DFT results

Compound	Case	Functional	Remark	Result
Mn substituting for Si at the coincidence interface of C54 TiSi2(001) with Ti-terminated TiN(111)	Si-site substitutional, d = 1.3 Å from the interface plane, solute density 1 per 1.38 nm², commensurate at 7:19 surface cells, rotated through 4.2°, TiN lattice strained by -3.1% and -3.6%, axes labelled so a < b < c	r²SCAN	not checked against measurements; an idealized interface, with no sites tried inside the TiN; may depend strongly on the coverage; the host has moments that may be an artifact; the interface was relaxed in a higher electronic state; the solute relaxes over 1 Å off that site	E_seg relative to a substitutional site in bulk TiSi2 (negative if bound) -1.28 eV
TiSi2 (Strukturbericht C54), (131) twin boundary, Ta on Ti site	substituted atom: Ti, distance to boundary plane: 3.2 Å, area per solute: 0.73 nm², axis convention: a < b < c	r²SCAN	not checked against measurements	E_seg relative to a substitutional site in bulk TiSi2 (negative if bound) 0.09 eV
Si-site Ni at the coherently matched interface of TiSi2(001) (C54 structure) with SiO2(0001) (α-quartz, O termination)	1 solute per 0.59 nm², 1:1 surface-cell coincidence, twist 0.1°, SiO2 strain -2.9% and -3.4%, axes set so that a < b < c	r²SCAN	not checked against measurements; an idealized interface, with no sites tried inside the SiO2	solute binding energy at the most stable site relative to a substitutional site in bulk TiSi2, negative if bound -1.58 eV
Ru in place of Si at the coincidence-lattice heterointerface of C54 TiSi2(001) and a graphene bilayer	one solute per 0.59 nm², 1:4 surface-cell ratio, relative rotation 0.1°, graphene under -2.8% and -3.4% strain, lattice constants a < b < c	r2SCAN+rVV10	not checked against measurements; an idealized interface, with no sites tried inside the graphene	solute binding energy at the most stable site relative to a substitutional site in bulk TiSi2, negative if bound -2.60 eV
W in place of Ti at the coincidence-lattice heterointerface of C54 TiSi2(001) and Ru(0001)	one impurity atom per 0.79 nm², supercell of 1:3 surface unit cells, 29.9° in-plane rotation, 2% and 1.4% strain applied to ruthenium, indexed with a < b < c	GGA-PBEsol	not checked against measurements; an idealized interface, with no sites tried inside the Ru	solute binding energy at the most stable site relative to a substitutional site in bulk TiSi2, negative if bound 0.10 eV